Simulation summary

ScMnRh2 (P4/mmm) by optB86b-vdW -> calculated energy gap 0.0 eV
CScSnZr (P6₃mc, #186) by rVV10 -> mean density of states in a window of roughly ±0.2 eV centred on EF 0.284 states/eV per atom
LaMg₃Y₂ (P4/mmm, #123), in the Mg₃Y₂Sc lattice by HSE -> minimum optical phonon frequency ω_min at the Γ point (imaginary modes negative) 79.14 cm-1
LaSTe₃Tl₂Y (Pm, #6) by r²SCAN (remark: doubtful) -> CBM effective mass 0.78 m₀
indium monoantimonide-I by PET-OMat-S (machine-learned potential) -> directionally averaged lattice thermal conductivity κL at 300 K 10.91 W m-1 K-1, κl,avg (300 K, no isotope scattering) 10.96 W m-1 K-1 [measured: thermal conductivity 18 W/(m K) (1e+17 carriers per cm³, 273 K, n-type)]
BaO (P63/m) by GW (G₀W₀@HSE06) -> calculated smallest direct gap 3.044 eV [measured: BaO (NaCl type, Fm-3m): smallest direct gap 3.98 eV (single crystal, 2 K, direct gap at X point)]
CuNi₂Zr (P4/mmm, #123), in the TiNi₂Cu lattice by r²SCAN -> mean density of states in a window of roughly ±0.2 eV centred on EF 0.332 states/eV per atom, average vF 4.585 10⁵ m/s, Drude ħω_p (rms average over x, y and z) 4.247 eV, bare in-plane plasma frequency ωp,ab 4.705 eV, bare c-axis plasma frequency ωp,c 3.134 eV, mean ρ0 × λ over crystal directions 15.13 10⁻¹⁶ Ω m²
Ge₂Si₃Sn (I4̄m2, #119), uniaxially strained by -3.6% along [001] by GGA-PBEsol (remark: without LO-TO splitting) -> highest phonon wavenumber at q = 0 (without LO–TO splitting) 454 cm-1